DFT results

[harmonic transition-state theory on rev-vdW-DF2] the reaction MoHCp(CO)3* → MoH(CO)3* + (Cp)* on Mo(110) (remark: this method missed its lab check on barriers; it probably has a faster way to split; only an estimate, as no saddle converged; further bonds break past the saddle): log10(k1/s⁻¹), forward step, T = 200 °C = -12.4, log10(k1/s⁻¹), forward step, T = 300 °C = -8.0, log10(k1/s⁻¹), forward step, T = 400 °C = -4.9, log10 of the reverse rate coefficient in s⁻¹ per surface site at 300 °C, for unit coverages of the reacting species = -11.4, log10 of the reactive sticking coefficient at 300 °C = 0.0
[harmonic transition-state theory on r2SCAN+rVV10//rev-vdW-DF2] O loss from CH3C(O)2CHC(CH3)O* to give acac* + O* on Ru(10-15), acac: acetylacetonate (remark: the same calculation in rev-vdW-DF2 missed its lab check on barriers): log10(k1/s⁻¹), forward step, T = 200 °C = 6.3, log10(k1/s⁻¹), forward step, T = 300 °C = 7.6, log10(k1/s⁻¹), forward step, T = 400 °C = 8.6, log10 of the reverse rate coefficient in s⁻¹ per surface site at 300 °C, for unit coverages of the reacting species = -1.3